Within HSE, the (010) face of BiMnO₄ (Cmmm) (10.1 Å thick film) is found to have a density of states N(E) averaged over approximately E_F ± 0.2 eV of 0.088 states/eV per atom, a spin polarization ratio near the Fermi energy of 100 % and a largest on-site spin moment of 3.221 μ_B.
A (110) slab of MoV₂ (thickness ~11 Å, Si replacing the outermost V atoms) was studied in BEEF-vdW, where its density of states N(E) averaged over approximately E_F ± 0.2 eV equals 0.766 states/eV per atom.
Within HSE, the (100) surface of Zr2Sn (P4/nmm) (6.1 Å film) is found to have a density of states N(E) averaged over approximately E_F ± 0.2 eV of 0.855 states/eV per atom.
A (110) slab of AgFeZr₄ (slab thickness of about 9 Å) was studied in BEEF-vdW, where its density of states N(E) averaged over approximately E_F ± 0.2 eV equals 1.022 states/eV per atom.
Within r2SCAN+rVV10, the (100) face of NiCaSb₂ (P4/nmm) (8.6 Å thick film) (remark: doubtful) is found to have a density of states N(E) averaged over approximately E_F ± 0.2 eV of 0.331 states/eV per atom.
The (110) face of RuTa₅ (P4/mmm) (9.1 Å thick film) was studied in HSEsol+SOC, where its density of states N(E) averaged over approximately E_F ± 0.2 eV equals 0.775 states/eV per atom.
Within GGA-PBEsol, the (112̄0) face of Hg₂Ca (P6/mmm) (12.2 Å thick film) (remark: doubtful) is found to have a density of states N(E) averaged over approximately E_F ± 0.2 eV of 0.644 states/eV per atom.
The (100) face of NiCaSiGe₂ (I4mm) (6.3 Å thick film) was studied in vdW-DF-cx (remark: doubtful), where its density of states N(E) averaged over approximately E_F ± 0.2 eV equals 0.507 states/eV per atom.
The (110) face of PdTa (P4/nmm) (7.0 Å thick film) was studied in MGGAC, where its density of states N(E) averaged over approximately E_F ± 0.2 eV equals 0.688 states/eV per atom.
Within vdW-DF-cx, the (110) face of RhZrSc₄ (C2/m) (6.3 Å thick film) is found to have a density of states N(E) averaged over approximately E_F ± 0.2 eV of 1.144 states/eV per atom.
Within HSE, the (110) face of AuLa₂Ge (P4/mmm) (7.7 Å thick film) is found to have a density of states N(E) averaged over approximately E_F ± 0.2 eV of 0.561 states/eV per atom.
Within HISS, the (311) face of InPd₃ (Pm3̄m) (7.2 Å thick film) is found to have a density of states N(E) averaged over approximately E_F ± 0.2 eV of 0.236 states/eV per atom.
Within LDA, the (101) surface of PdSe (P42/mmc) (12.7 Å film) is found to have a density of states N(E) averaged over approximately E_F ± 0.2 eV of 0.270 states/eV per atom.
The (100) face of InAgRbCl₆ (C2) (6.9 Å thick film) was studied in LDA, where its density of states N(E) averaged over approximately E_F ± 0.2 eV equals 0.614 states/eV per atom.
The (112̄0) face of Al₄NiPtRu₂ (R3̄m) (10.5 Å thick film) was studied in r²SCAN (remark: doubtful), where its density of states N(E) averaged over approximately E_F ± 0.2 eV equals 0.353 states/eV per atom.
The (110) surface of Ta2WAl (P4/mmm) (9.4 Å film) was studied in vdW-DF3-opt2, where its density of states N(E) averaged over approximately E_F ± 0.2 eV equals 0.777 states/eV per atom.